Simulation summary

formula; symmetry; theory; result
SrGa12O19; P6_3mc, no. 186; HSE06 hybrid DFT; "calculated direct band gap 4.02 eV; theoretical density 6.13 g/cm³; energy above the convex hull of competing phases 15 meV atom⁻¹"
anti-Ruddlesden–Popper Ba4As2O; I4/mmm; HSE06 hybrid DFT; calculated direct band gap 1.26 eV
Sr3In2P4; C2/c; HSE06 hybrid DFT; "calculated direct band gap 1.81 eV; calculated SOC-corrected band gap 1.81 eV"
AgAlTeS; Cc; HSEsol; "calculated direct band gap 2.36 eV; calculated SOC-corrected band gap 2.30 eV; theoretical density 4.91 g/cm³; energy above the convex hull of competing phases 54 meV atom⁻¹"
Ag2CdSiTe4; I-4, no. 82; HSE06+D3; "calculated direct band gap 1.64 eV; calculated SOC-corrected band gap 1.40 eV; theoretical density 6.00 g/cm³; energy above the convex hull of competing phases 11 meV atom⁻¹"
Ti3GeO8; C222; HSE06 hybrid DFT; "calculated direct band gap 3.97 eV; calculated SOC-corrected band gap 3.96 eV"
InGaSe3; P61; HSE06 hybrid DFT; "calculated direct band gap 2.33 eV; calculated SOC-corrected band gap 2.22 eV"
K2SnS3; P-1, no. 2; HSE06 hybrid DFT; calculated direct band gap 3.37 eV
α-CdSO4; -; HSE06 hybrid DFT; calculated direct band gap 5.46 eV
Ag2CdSiTeSe3; Cm, no. 8; HSE06 hybrid DFT; calculated direct band gap 1.24 eV
Tl2CdSiTe4; I-42m, no. 121; HSE06 hybrid DFT; calculated direct band gap 1.06 eV
MgHgSn2P4; I-4, no. 82; HSEsol; "calculated direct band gap 1.35 eV; theoretical density 4.96 g/cm³; energy above the convex hull of competing phases 39 meV atom⁻¹"